Relaxed structures from a DFT study of interstitial Au at the perfect 60° dislocation in Si (Fd-3m)

They can include metastable forms and reference structures, such as a clean host or a free molecule. Learned potentials proposed many of the starting structures, and made any amorphous part.

The defect in the dipole's cell (AuSi576, charge +1), relaxed in r2SCAN:
577
Lattice="18.2425 -18.9558 -1.0481 21.6862 18.9558 0.6063 0 0 15.3992" pbc="T T T"
Si 23.808 -0.395 -0.19
Si 25.949 0.455 -0.2
Si 17.612 -2.757 -0.062
Si 19.839 -16.196 0.016
Si 22.121 -15.398 0.026
Si 20.037 -6.722 0.049
Si 22.246 -5.923 0.047
Si 15.466 -3.595 0.007
Si 22.061 -3.56 -0.028
Si 24.255 -2.734 0
Si 15.498 -15.425 0.074
Si 15.643 -13.075 0.141
Si 22.279 -13.03 0.073
Si 24.551 -12.266 0.112
Si 17.848 -12.246 0.092
Si 17.888 -9.888 0.108
Si 24.591 -9.871 0.107
Si 20.097 -9.084 0.082
Si 13.497 -6.832 0.147
Si 26.831 -6.644 0.117
Si 15.636 -5.947 0.087
Si 29.076 -3.307 0.119
Si 11.298 -3.181 0.14
Si 13.54 -9.149 0.178
Si 26.847 -9.069 0.164
Si 29.086 -5.754 0.182
Si 11.341 -9.877 0.348
Si 10.894 -0.932 0.33
Si 31.54 -2.614 0.362
Si 9.129 -6.144 0.483
Si 38.831 -0.421 0.527
Si 32.262 -0.315 0.477
Si 34.533 0.411 0.531
Si 6.916 -6.787 0.606
Si 9.145 -3.858 0.587
Si 34.966 2.745 0.742
Si 5.002 -2.748 0.759
Si 30.801 3.851 0.915
Si 33.029 6.775 0.888
Si 5.445 -0.411 0.971
Si 7.717 0.313 1.038
Si 1.174 0.416 0.981
Si 30.813 6.135 1.011
Si 29.063 0.897 1.13
Si 8.405 2.624 1.133
Si 28.599 9.863 1.145
Si 28.648 3.146 1.325
Si 10.843 3.297 1.34
Si 10.842 5.752 1.293
Si 26.439 6.812 1.335
Si 13.087 9.073 1.309
Si 26.401 9.13 1.308
Si 17.675 5.917 1.432
Si 24.294 5.938 1.395
Si 13.093 6.644 1.355
Si 19.887 6.712 1.43
Si 19.841 9.074 1.402
Si 15.348 9.861 1.376
Si 22.052 9.878 1.377
Si 22.105 12.236 1.398
Si 15.4 12.253 1.38
Si 17.678 13.021 1.416
Si 24.312 13.064 1.352
Si 24.472 15.416 1.423
Si 15.616 2.731 1.492
Si 22.299 2.752 1.54
Si 17.824 3.552 1.512
Si 24.448 3.587 1.475
Si 17.886 15.388 1.492
Si 20.161 16.191 1.489
Si 13.967 -0.453 1.672
Si 20.525 -0.409 1.721
Si 27.184 -0.289 1.737
Si 16.104 0.394 1.659
Si 22.702 0.411 1.726
Si 18.732 -3.567 1.881
Si 25.527 -3.495 1.932
Si 14.365 -2.804 1.924
Si 20.911 -2.757 1.872
Si 16.534 -16.234 1.977
Si 18.769 -15.396 1.95
Si 18.934 -13.036 2.005
Si 21.172 -12.235 1.998
Si 21.217 -9.867 2.006
Si 16.793 -9.097 2.039
Si 23.454 -9.077 2.021
Si 16.73 -6.744 2.013
Si 23.41 -6.698 1.982
Si 18.912 -5.926 1.966
Si 25.644 -5.879 2.018
Si 12.358 -3.909 2.046
Si 27.774 -2.604 1.986
Si 14.579 -12.261 2.073
Si 14.61 -9.925 2.099
Si 27.973 -9.915 2.108
Si 30.228 -6.614 2.131
Si 12.433 -6.191 2.124
Si 32.519 -5.877 2.245
Si 10.236 -9.164 2.311
Si 32.644 -3.491 2.29
Si 31.175 0.712 2.282
Si 10.229 -6.864 2.37
Si 35 -2.756 2.352
Si 35.523 -0.428 2.449
Si 8.132 -2.952 2.547
Si 37.791 0.385 2.462
Si 5.872 -5.969 2.556
Si 5.949 -3.642 2.65
Si 33.962 3.617 2.682
Si 10.849 -0.899 2.774
Si 31.759 2.936 2.776
Si 34.06 5.946 2.782
Si 2.21 -0.398 2.907
Si 4.495 0.407 2.942
Si 8.573 -0.669 2.958
Si 4.963 2.745 2.998
Si 29.718 6.826 2.985
Si 29.699 9.128 3.043
Si 7.307 3.469 3.061
Si 7.423 5.861 3.093
Si 27.554 6.04 3.238
Si 9.71 6.605 3.196
Si 11.961 9.909 3.217
Si 25.315 9.927 3.229
Si 12.148 2.63 3.32
Si 14.284 5.885 3.302
Si 16.52 6.695 3.344
Si 23.189 6.73 3.317
Si 16.485 9.074 3.311
Si 23.14 9.082 3.295
Si 18.725 9.86 3.327
Si 18.782 12.228 3.34
Si 25.353 12.254 3.262
Si 21.024 13.028 3.334
Si 25.553 2.799 3.411
Si 14.392 3.501 3.381
Si 21.165 3.562 3.443
Si 27.646 3.712 3.355
Si 21.005 5.92 3.361
Si 21.217 15.388 3.402
Si 23.456 16.22 3.379
Si 12.686 0.311 3.502
Si 18.983 2.753 3.458
Si 17.207 -0.419 3.625
Si 19.369 0.406 3.614
Si 23.914 -0.388 3.669
Si 26.083 0.49 3.665
Si 15.469 -3.602 3.85
Si 22.092 -3.552 3.808
Si 17.609 -2.764 3.79
Si 24.309 -2.736 3.826
Si 19.831 -16.194 3.865
Si 15.474 -15.43 3.907
Si 22.113 -15.392 3.874
Si 22.275 -13.026 3.921
Si 17.843 -12.25 3.938
Si 20.098 -9.083 3.929
Si 20.04 -6.719 3.894
Si 15.632 -5.956 3.942
Si 22.252 -5.919 3.892
Si 11.22 -3 3.856
Si 15.634 -13.076 3.977
Si 24.548 -12.262 3.958
Si 17.886 -9.89 3.956
Si 24.59 -9.87 3.954
Si 26.846 -9.07 4.012
Si 26.833 -6.645 3.964
Si 29.085 -5.757 4.025
Si 29.074 -3.309 3.97
Si 13.541 -9.185 4.057
Si 13.507 -6.875 4.051
Si 11.336 -9.907 4.202
Si 31.506 -2.638 4.196
Si 32.072 -0.306 4.217
Si 9.138 -6.099 4.322
Si 34.416 0.412 4.331
Si 9.137 -3.799 4.414
Si 38.821 -0.428 4.374
Si 6.927 -6.764 4.451
Si 5.035 -2.749 4.623
Si 34.932 2.735 4.57
Si 33.016 6.74 4.744
Si 1.149 0.42 4.822
Si 30.806 3.779 4.784
Si 5.555 -0.423 4.86
Si 30.803 6.078 4.871
Si 7.894 0.292 4.976
Si 8.441 2.63 4.994
Si 28.604 9.882 4.993
Si 10.849 5.755 5.148
Si 26.431 6.843 5.133
Si 26.4 9.156 5.131
Si 10.859 3.304 5.199
Si 24.295 5.946 5.237
Si 13.098 6.643 5.208
Si 13.089 9.068 5.162
Si 15.345 9.865 5.226
Si 22.053 9.875 5.228
Si 22.109 12.234 5.248
Si 15.396 12.258 5.226
Si 24.319 13.059 5.211
Si 15.605 2.731 5.34
Si 28.717 2.976 5.309
Si 24.44 3.595 5.321
Si 17.672 5.912 5.283
Si 19.885 6.708 5.283
Si 19.841 9.072 5.252
Si 17.672 13.019 5.265
Si 17.845 15.385 5.317
Si 24.498 15.413 5.282
Si 20.132 16.187 5.327
Si 22.293 2.758 5.378
Si 17.82 3.545 5.363
Si 13.836 -0.5 5.495
Si 20.53 -0.41 5.545
Si 16 0.382 5.494
Si 22.691 0.415 5.53
Si 18.732 -3.572 5.722
Si 20.907 -2.759 5.698
Si 27.227 -0.324 5.661
Si 16.512 -16.231 5.818
Si 18.757 -15.4 5.798
Si 21.167 -12.239 5.849
Si 23.404 -6.704 5.831
Si 18.917 -5.93 5.814
Si 12.286 -3.742 5.81
Si 25.519 -3.508 5.785
Si 14.368 -2.809 5.763
Si 27.772 -2.64 5.846
Si 18.927 -13.04 5.855
Si 14.594 -12.278 5.927
Si 21.212 -9.871 5.856
Si 16.796 -9.097 5.888
Si 23.451 -9.083 5.871
Si 16.736 -6.743 5.862
Si 12.384 -6.067 5.94
Si 25.638 -5.889 5.866
Si 14.626 -9.953 5.958
Si 27.973 -9.91 5.957
Si 30.227 -6.608 5.977
Si 32.518 -5.867 6.092
Si 32.642 -3.477 6.133
Si 10.239 -9.15 6.15
Si 10.22 -6.846 6.209
Si 34.997 -2.751 6.195
Si 31.371 0.646 6.233
Si 35.469 -0.415 6.255
Si 37.762 0.388 6.291
Si 5.888 -5.962 6.411
Si 8.192 -2.951 6.423
Si 29.086 0.867 6.367
Si 5.992 -3.631 6.516
Si 34.003 3.62 6.542
Si 31.817 2.925 6.646
Si 34.073 5.946 6.637
Si 2.195 -0.395 6.725
Si 4.458 0.419 6.745
Si 4.965 2.751 6.835
Si 29.713 6.831 6.828
Si 8.776 -0.726 6.917
Si 7.308 3.484 6.9
Si 7.422 5.871 6.937
Si 29.705 9.135 6.887
Si 9.71 6.612 7.044
Si 27.579 3.872 7.129
Si 27.507 6.158 7.063
Si 23.146 9.083 7.146
Si 11.962 9.913 7.067
Si 25.332 9.903 7.088
Si 25.37 12.241 7.117
Si 12.15 2.598 7.18
Si 25.548 2.804 7.246
Si 14.389 3.49 7.236
Si 14.281 5.876 7.156
Si 21.013 5.917 7.212
Si 16.516 6.691 7.194
Si 23.198 6.73 7.168
Si 16.483 9.07 7.157
Si 18.722 9.857 7.174
Si 18.781 12.224 7.183
Si 21.022 13.024 7.179
Si 21.214 15.383 7.228
Si 23.445 16.223 7.209
Si 18.988 2.751 7.307
Si 21.173 3.557 7.295
Si 17.208 -0.416 7.44
Si 12.749 0.283 7.425
Si 19.383 0.404 7.445
Si 23.785 -0.395 7.495
Si 25.921 0.457 7.471
Si 22.047 -3.565 7.64
Si 17.611 -2.759 7.632
Si 24.236 -2.737 7.636
Si 19.841 -16.196 7.706
Si 22.122 -15.398 7.72
Si 20.033 -6.725 7.746
Si 22.24 -5.927 7.739
Si 15.465 -3.597 7.705
Si 15.486 -15.43 7.773
Si 15.637 -13.081 7.839
Si 22.279 -13.03 7.769
Si 17.843 -12.25 7.79
Si 24.551 -12.267 7.809
Si 17.884 -9.892 7.806
Si 24.59 -9.873 7.805
Si 20.094 -9.087 7.78
Si 13.494 -6.837 7.846
Si 26.829 -6.647 7.813
Si 15.633 -5.951 7.786
Si 29.065 -3.311 7.838
Si 11.298 -3.181 7.842
Si 13.536 -9.156 7.877
Si 26.846 -9.071 7.862
Si 29.083 -5.758 7.875
Si 11.337 -9.888 8.046
Si 10.895 -0.932 8.031
Si 31.543 -2.63 8.07
Si 9.129 -6.144 8.184
Si 38.836 -0.422 8.199
Si 32.229 -0.328 8.16
Si 34.509 0.407 8.223
Si 6.916 -6.789 8.306
Si 9.146 -3.858 8.29
Si 34.949 2.738 8.44
Si 5.002 -2.746 8.457
Si 30.8 3.803 8.618
Si 33.023 6.761 8.585
Si 5.447 -0.41 8.669
Si 7.719 0.313 8.738
Si 1.178 0.416 8.667
Si 30.814 6.098 8.716
Si 28.99 0.886 8.812
Si 8.406 2.624 8.833
Si 28.599 9.861 8.845
Si 28.636 3.139 9.046
Si 10.843 3.297 9.04
Si 10.842 5.751 8.994
Si 26.44 6.808 9.038
Si 13.089 9.07 9.011
Si 26.401 9.128 9.009
Si 24.311 13.064 9.049
Si 17.676 5.916 9.13
Si 24.293 5.937 9.094
Si 13.094 6.643 9.057
Si 19.888 6.711 9.129
Si 19.84 9.074 9.099
Si 15.348 9.863 9.072
Si 22.052 9.877 9.076
Si 22.105 12.236 9.095
Si 15.403 12.257 9.067
Si 17.681 13.02 9.11
Si 17.895 15.386 9.134
Si 24.472 15.416 9.118
Si 15.618 2.73 9.192
Si 22.299 2.752 9.237
Si 17.825 3.551 9.211
Si 24.45 3.585 9.171
Si 20.167 16.191 9.163
Si 13.97 -0.455 9.373
Si 20.519 -0.41 9.418
Si 27.108 -0.287 9.421
Si 16.107 0.393 9.359
Si 22.694 0.41 9.422
Si 18.78 -15.394 9.643
Si 18.733 -3.568 9.574
Si 25.399 -3.518 9.586
Si 14.369 -2.806 9.625
Si 20.912 -2.758 9.558
Si 27.595 -2.625 9.597
Si 16.549 -16.228 9.666
Si 18.937 -13.034 9.702
Si 21.173 -12.237 9.695
Si 21.212 -9.871 9.704
Si 16.789 -9.101 9.737
Si 23.447 -9.085 9.718
Si 16.727 -6.747 9.711
Si 23.394 -6.709 9.678
Si 18.91 -5.929 9.664
Si 25.621 -5.891 9.705
Si 12.361 -3.91 9.746
Si 14.57 -12.271 9.772
Si 14.604 -9.932 9.797
Si 27.973 -9.91 9.807
Si 30.233 -6.602 9.82
Si 12.433 -6.193 9.824
Si 32.54 -5.889 9.949
Si 32.775 -3.513 9.924
Si 10.236 -9.167 10.009
Si 35.095 -2.76 10.027
Si 31.122 0.643 9.998
Si 10.229 -6.866 10.069
Si 35.571 -0.42 10.113
Si 37.826 0.388 10.142
Si 8.129 -2.951 10.248
Si 5.869 -5.966 10.254
Si 5.945 -3.639 10.35
Si 33.939 3.594 10.386
Si 10.849 -0.899 10.476
Si 31.725 2.894 10.514
Si 34.045 5.931 10.482
Si 2.208 -0.397 10.598
Si 4.493 0.407 10.638
Si 8.572 -0.668 10.659
Si 4.963 2.746 10.695
Si 29.716 6.819 10.682
Si 29.699 9.123 10.74
Si 7.307 3.47 10.76
Si 7.423 5.862 10.792
Si 27.551 6.038 10.944
Si 9.711 6.608 10.895
Si 11.965 9.914 10.918
Si 25.313 9.93 10.927
Si 12.148 2.63 11.02
Si 14.286 5.884 11.003
Si 16.521 6.695 11.043
Si 23.189 6.728 11.018
Si 16.487 9.075 11.007
Si 23.139 9.082 10.994
Si 18.726 9.86 11.025
Si 18.786 12.227 11.034
Si 25.351 12.257 10.96
Si 21.026 13.029 11.031
Si 25.547 2.799 11.114
Si 14.393 3.5 11.081
Si 21.168 3.561 11.143
Si 27.642 3.71 11.074
Si 21.005 5.919 11.061
Si 21.213 15.388 11.089
Si 23.453 16.22 11.072
Au 30.07 -1.459 11.223
Si 12.687 0.31 11.202
Si 18.985 2.752 11.158
Si 17.211 -0.42 11.326
Si 19.373 0.404 11.317
Si 23.895 -0.387 11.373
Si 26.061 0.489 11.373
Si 22.068 -3.553 11.508
Si 17.62 -2.764 11.492
Si 24.272 -2.736 11.527
Si 19.836 -16.193 11.562
Si 15.532 -15.386 11.603
Si 22.116 -15.392 11.572
Si 22.275 -13.026 11.62
Si 17.861 -12.233 11.637
Si 20.101 -9.078 11.628
Si 20.039 -6.716 11.594
Si 15.634 -5.956 11.641
Si 22.249 -5.919 11.592
Si 15.477 -3.601 11.55
Si 28.667 -3.362 11.614
Si 11.221 -3 11.555
Si 15.656 -13.044 11.676
Si 24.547 -12.264 11.657
Si 17.893 -9.878 11.655
Si 24.584 -9.872 11.653
Si 26.839 -9.072 11.711
Si 26.811 -6.647 11.661
Si 29.069 -5.768 11.709
Si 13.542 -9.186 11.756
Si 13.509 -6.875 11.75
Si 11.337 -9.907 11.901
Si 32.109 -2.499 11.931
Si 9.138 -6.099 12.021
Si 32.351 -0.159 11.993
Si 34.624 0.519 12.031
Si 6.926 -6.761 12.147
Si 9.137 -3.8 12.113
Si 38.833 -0.427 12.068
Si 5.027 -2.748 12.323
Si 35.004 2.821 12.276
Si 33.015 6.739 12.444
Si 1.157 0.421 12.519
Si 30.791 3.783 12.503
Si 5.548 -0.422 12.56
Si 30.801 6.084 12.571
Si 7.889 0.292 12.676
Si 8.439 2.63 12.693
Si 28.602 9.886 12.687
Si 10.849 5.756 12.848
Si 26.426 6.85 12.833
Si 26.397 9.162 12.829
Si 10.858 3.305 12.898
Si 24.294 5.944 12.938
Si 13.098 6.645 12.908
Si 13.091 9.071 12.862
Si 15.351 9.86 12.926
Si 22.053 9.877 12.928
Si 22.107 12.237 12.948
Si 15.411 12.25 12.928
Si 24.317 13.062 12.911
Si 15.607 2.73 13.039
Si 28.71 2.962 13.027
Si 24.439 3.591 13.027
Si 17.672 5.912 12.982
Si 19.886 6.709 12.983
Si 19.84 9.073 12.952
Si 17.685 13.013 12.965
Si 17.879 15.376 13.02
Si 24.487 15.416 12.983
Si 20.153 16.187 13.028
Si 22.291 2.758 13.081
Si 17.821 3.545 13.062
Si 13.838 -0.5 13.195
Si 16.002 0.381 13.195
Si 22.695 0.415 13.245
Si 20.533 -0.41 13.253
Si 18.74 -3.569 13.431
Si 20.917 -2.757 13.417
Si 27.224 -0.316 13.366
Si 16.53 -16.222 13.521
Si 18.77 -15.397 13.5
Si 21.17 -12.239 13.549
Si 23.397 -6.709 13.532
Si 18.921 -5.927 13.517
Si 12.289 -3.741 13.508
Si 25.437 -3.517 13.513
Si 14.371 -2.809 13.462
Si 18.932 -13.036 13.555
Si 14.603 -12.268 13.629
Si 21.211 -9.871 13.556
Si 16.801 -9.091 13.589
Si 23.448 -9.086 13.572
Si 16.739 -6.738 13.563
Si 12.385 -6.066 13.639
Si 25.627 -5.892 13.574
Si 27.651 -2.646 13.595
Si 14.63 -9.945 13.659
Si 27.973 -9.905 13.655
Si 30.224 -6.589 13.678
Si 10.24 -9.148 13.849
Si 32.53 -5.884 13.794
Si 10.221 -6.845 13.907
Si 32.753 -3.505 13.928
Si 35.075 -2.75 13.918
Si 35.524 -0.407 13.981
Si 37.801 0.394 14
Si 31.422 0.68 13.963
Si 5.887 -5.962 14.11
Si 8.19 -2.951 14.121
Si 29.118 0.846 14.067
Si 5.989 -3.631 14.214
Si 34.021 3.639 14.251
Si 34.081 5.962 14.34
Si 2.187 -0.393 14.432
Si 4.454 0.419 14.449
Si 31.83 2.961 14.361
Si 4.962 2.751 14.538
Si 29.708 6.846 14.523
Si 8.773 -0.726 14.616
Si 7.307 3.485 14.601
Si 7.422 5.873 14.637
Si 29.702 9.146 14.581
Si 9.71 6.615 14.743
Si 27.568 3.88 14.833
Si 27.505 6.164 14.758
Si 23.145 9.084 14.846
Si 11.962 9.923 14.761
Si 25.33 9.907 14.787
Si 25.368 12.244 14.816
Si 12.15 2.599 14.878
Si 14.389 3.49 14.934
Si 14.281 5.876 14.855
Si 21.013 5.918 14.912
Si 16.517 6.69 14.894
Si 23.198 6.731 14.869
Si 16.485 9.069 14.86
Si 18.723 9.857 14.877
Si 18.783 12.224 14.89
Si 21.022 13.026 14.883
Si 21.207 15.385 14.944
Si 23.44 16.224 14.918
Si 18.988 2.752 15.008
Si 25.547 2.8 14.955
Si 21.172 3.559 14.997
Si 17.209 -0.415 15.142
Si 12.748 0.283 15.123
Si 19.384 0.405 15.149
